| crystal | system | theory | lowest energy found at a separation of 4.54 Å relative to the nearest-neighbor pair (charge state +1) [eV] |
|---|---|---|---|
| monoclinic HfO$_{2}$ | zirconium at the hafnium position neighboring niobium at the hafnium position | r2SCAN | 0.01 |